| Formula | Space group | Case | Functional | Remark | Result |
|---|---|---|---|---|---|
| Ga3Al5PAs7 | Pm | - | PBE0-1/3 | - | calculated smallest direct gap 3.134 eV; median energy of optical excitations 6.428 eV |
| AuPd5 | P4/mmm, tetragonal | - | PBEsol | - | B_0 200 GPa |
| As4Ga2Sr3 | C2/m, monoclinic | -0.5% uniaxial strain along [010] | PET-OMAD-S (machine-learned potential) | - | volume per atom 25.5 A^3/atom |
| TiMo2Cu | P4mm | - | PET-MAD-S 1.6 (machine-learned potential) | - | volume per atom 14.8 A^3/atom |
| CN4V5 | R-3m, rhombohedral | - | LDA | - | calculated bandgap 0.00 eV |
| Ge11Si2Sn | R3m, rhombohedral | at 2 GPa | HSE06 | - | calculated smallest direct gap 0.497 eV |
| Ga4B3Sb7 | R3 | - | MACE-MPA-0 (machine-learned potential) | - | minimum optical phonon frequency ω_min at the Γ point (imaginary modes negative) 58.70 cm^-1 |
| C8H12N4 | P-1, triclinic | at 0.5 GPa | r2SCAN+D3(BJ) | - | calculated bandgap 3.33 eV |
| HfPd8 | I4/mmm | - | r²SCAN | - | crystallographic density D_x 12.40 g/cm^3; average nearest-neighbor distance ⟨d_NN⟩ 2.776 Å; a 8.362 Å; cell parameter along the c axis 3.945 Å; mean Pd-site bond distance (CN = 12) 2.789 Å |
| WTa2Al8 | C2/m | - | optPBE-vdW | - | DOS within ~0.4 eV of E_F 0.397 states/eV per atom |
| FeSi2 | Cmce, orthorhombic | -3% biaxial strain in the (010) plane | GLLB-SC | - | electron effective mass 3.18 mₑ |
| Al2Au5Bi2Co | P3m1, trigonal | - | MACE-MPA-0 (machine-learned potential) | - | E_f -0.02 eV/atom |
| AgHS | Pmc2_1, orthorhombic | - | PBEsol | - | crystallographic density D_x 4.743 g/cm^3; average nearest-neighbor distance ⟨d_NN⟩ 1.732 Å; a 5.899 Å; b-axis lattice constant 4.174 Å; cell parameter along the c axis 8.016 Å; mean Ag-site bond distance (CN = 4) 2.590 Å |
| Sc3YSe3S3 | R3 | - | MACE-MPA-0 (machine-learned potential) | - | volume per atom 23.9 A^3/atom |
| AgRh7 | Fm-3m, cubic | +2.4% biaxial strain in the (001) plane, other dimensions held | HSE06 | - | DOS within ~0.2 eV of E_F 0.933 states/eV per atom; strain energy 25.98 meV/atom; direction-averaged in-plane stress σ_ip (positive for tension) 11.68 GPa |
| FePdS2 | P-6m2, hexagonal | - | MACE-MPA-0 (machine-learned potential) | - | C44 15.00 GPa; ν (Hill average) 0.387; isotropic aggregate V_P 4.324 km s⁻¹; shear sound speed (polycrystalline) 1.855 km s⁻¹; θ_D from elastic constants 251.2 K |
| Pd2Se3 | R-3m, rhombohedral | - | LDA | - | calculated bandgap 0.00 eV |
| Zr4N3O | Cmmm | - | HSE06 | - | DOS within ~0.2 eV of E_F 0.285 states/eV per atom |
| FeMgPd6 | P4/mmm, tetragonal | - | PET-OMat-S (machine-learned potential) | - | B_0 136 GPa |
| C2InSnV4 | P-6m2, hexagonal | - | PBEsol | - | E_f -0.43 eV/atom |
| GeLi2Se4Sr | I-42m, tetragonal | at 2 GPa | SCAN | - | reciprocal of the direction-averaged inverse hole effective mass 0.605 mₑ |
| In4PdSc5 | P4/mmm, tetragonal | - | PBEsol | doubtful: the average over energy may be far from the value at the Fermi level itself, and can even change the other way | DOS within ~0.2 eV of E_F 0.806 states/eV per atom |
| W10O29 | P2/m | +3.6% shear strain between [001] and [010] | PBEsol | doubtful: the cells may differ in a second way, such as a distortion that only some of them made, so their differences needn't come from the stated change | strain energy 3.284 meV/atom |
| C10H10F6IN2P | C2/m | -1.5% biaxial strain in the (100) plane | LDA | - | calculated smallest direct gap 3.364 eV |